Simulation summary

[DFT-LDA] Ga1 Ir4 Sc5 (110) in P4/mmm, 9.1 Å thin film: vacuum work function = 3.74 eV